Calculated properties

Cd2HgZnSe2S2 (space group Pmm2); r2SCAN (remark: doubtful); direction-averaged hole mass m_h (harmonic mean): 0.245 m_e
Cr6PdPtN2 (space group Fm-3m); r2SCAN; unit cell dimension a: 7.613 Å; ρ: 9.656 g cm⁻³; mean NN distance: 2.061 Å; shortest bond length from Pt to its first coordination sphere: 2.692 Å; longest Pt–X distance (X = first-shell neighbor): 2.692 Å
GaSn2 (space group C2/m); r2SCAN+D3(BJ)-ATM; V/N: 24.1 A^3/atom
α-Ti (space group P63/mmc), +1% uniaxial strain along [11-20], other dimensions held; GFN1-xTB (tight binding) (remark: without LO-TO splitting); top zone-centre optical mode: 304 cm^-1
InAl5P6 (space group C222), on the lattice of InAl5As6; PBEsol; calculated minimum direct band gap: 1.700 eV
CaHf2Ir2 (space group I4/mmm), on the lattice of CaNb2Ir2; PBEsol; ρ(300 K): 32.8 uOhm cm
Hf2GaBi3 (space group P-4m2), -3% biaxial strain in the (001) plane; PET-MAD-S 1.6 (machine-learned potential) (remark: without LO-TO splitting); top zone-centre optical mode: 192 cm^-1
Zn5S2Se2Te (space group R3m), +3% biaxial strain in the (10-10) plane, other dimensions held; MACE-MPA-0 (machine-learned potential); lowest Γ-point phonon frequency excluding acoustic modes (imaginary reported as negative): 34.82 cm^-1